Computed values

C₇H₁₃BF₃N (P2₁/m) by r²SCAN+rVV10 => distance between the nearest carbon and hydrogen atoms 1.09 Å, distance between the nearest boron and fluorine atoms 1.39 Å, distance between the nearest carbon and nitrogen atoms 1.50 Å
LaMn₂Al₂C (P4/mmm) by r²SCAN => optical dielectric constant (real part, 633 nm) -1.6, Im(ε) at 633 nm 18
Fr₂RbYBr₆ (Fm3̄m) by r²SCAN+rVV10 => conduction-band effective mass 0.38 m_0
MnPtSbO6 (C2/c) by r²SCAN+U => Mn atomic magnetic moment μ(Mn) 3.52 μB
Cr₂W₃O₁₂ (R3̄) by r²SCAN+U => maximum spin moment within an atomic sphere 2.39 μB
Sc₃Ni₄Zn (R3̄m) by r²SCAN => optical dielectric constant (real part, 633 nm) -2.2, Im(ε) at 633 nm 10
K₄BaGe₃O₉ (C2) by r²SCAN => electron DOS effective mass 0.46 m_0, effective density of states for electrons at T = 300 K 7.9e+18 per cm³, spacing of the two lowest CBs 1.13 eV, hole mass 30 m_0, hole density-of-states effective mass 19 m_0, effective density of states for holes at T = 300 K 2.1e+21 per cm³
Dy₂Cu₂In (P4/mbm) by r²SCAN => electron occupation of the 5p subshell per indium atom 2.5, barycentre of the filled part of the In 5p band referenced to the Fermi energy -2.14 eV
CsNa₂CeI₆ (R3) by r²SCAN+U => electron occupation of the 5p subshell per cesium atom 6.0, centre of gravity of the occupied Cs 5p states with respect to the top of the valence band -7.59 eV, electron occupation of the 5d subshell per cerium atom 1.7, electron occupation of the 4f subshell per cerium atom 1.2, centre of gravity of the occupied Ce 4f states with respect to the top of the valence band -0.07 eV, electron occupation of the 5p subshell per iodine atom 5.5
Na₂PbNpO₆ (P2₁/c) by r²SCAN => modulus of the Np atomic spin moment with SO coupling 0.94 μB
RbCd(SCN)₃ (P2₁/c) by r²SCAN => distance to the convex hull 202 meV per atom, cohesive energy of the solid 4.53 eV per atom, density ρ 2.54 g/cc
LaMn₁₂C₆ (R3̄m) by r²SCAN => μ0M 0.28 T, spin polarisation at the Fermi level 11 %
C₁₀H₁₇N₃O₅S (P2₁) by HSE06 => theoretical VBM–CBM gap 3.4 eV
Rb2SnI2Cl2 (I4/mmm) by r²SCAN+rVV10 shifted to the HSE06 gap => ordinary-ray index of refraction at a wavelength of 589 nm 2.39, refractive index along the c axis at 589 nm 2.23
BaRuSi (Cmcm) by r²SCAN+rVV10 => main component Vzz of the EFG tensor at Ba -3.02 ×10²¹ V/m², η of the EFG at Ba 0.44, Ba quadrupolar coupling magnitude 17.3 MHz, highest Ba NQR frequency 8.90 MHz, main component Vzz of the EFG tensor at Ru 9.95 ×10²¹ V/m², η of the EFG at Ru 0.06
VWNi₆ (Pmm2) by r²SCAN => elastic shear modulus 99.0 GPa, Young's modulus 263 GPa, Poisson's ratio ν 0.33, density ρ 10.8 g/cc, modulus of hydrostatic compression 254 GPa, A^U 0.54
C₉H₈N₂ (Pc) by r²SCAN+rVV10 => distance between the nearest hydrogen and nitrogen atoms 1.05 Å, distance between the nearest carbon and hydrogen atoms 1.08 Å, distance between the nearest carbon and nitrogen atoms 1.32 Å, distance between nearest carbon atoms 1.38 Å
Na₃Cr₃TiSe₈ (R3̄m) by r²SCAN => enthalpy of formation -1.1 eV per atom
Rb₃NaAg₂Sb₂ (Pm) by r²SCAN+rVV10 => distance between the nearest silver and antimony atoms 2.69 Å, distance between the nearest sodium and antimony atoms 3.44 Å, distance between the nearest rubidium and antimony atoms 3.53 Å, distance between the nearest rubidium and sodium atoms 3.60 Å, distance between nearest rubidium atoms 3.68 Å
Hf2Mn3Si (C2/m) by r²SCAN => elastic constant C46 1.3 GPa
KYCuBr5 (C2/c) by r²SCAN+rVV10 => main component Vzz of the EFG tensor at K 1.98 ×10²¹ V/m², η of the EFG at K 0.43, K quadrupolar coupling magnitude 2.88 MHz, highest K NQR frequency 1.48 MHz, main component Vzz of the EFG tensor at Y 2.18 ×10²¹ V/m², η of the EFG at Y 0.91
HfNb (P4/nmm) by r²SCAN => interband contribution to ε2 at 0.5 eV 70, interband contribution to ε2 at 0.75 eV 55, interband contribution to ε2 at 1 eV 37, interband contribution to ε2 at 1.25 eV 26, interband contribution to ε2 at 1.5 eV 26, interband contribution to ε2 at 2 eV 16
Ca₄Ag₂O (I4/mmm) by r²SCAN => intraband plasma frequency 3.08 eV, RMS Fermi velocity 5.89 ×10⁵ m/s, figure of merit ρ0λ 33.5 ×10⁻¹⁶ Ω m², minimum plasma frequency 1.30 eV, ωp,max 3.66 eV, ρ × λ (best axis) 24.7 ×10⁻¹⁶ Ω m²
Ta₂CrRh (P4/mmm) by r²SCAN (remark: metallic, and in good metals electrons carry most of the heat) => K/G 3.29, longitudinal wave velocity 4.95 km s⁻¹, vt 2.30 km s⁻¹, mean sound velocity vm 2.59 km s⁻¹, T_Debye 312 K, minimal lattice thermal conductivity (k_min) 0.87 W/m-K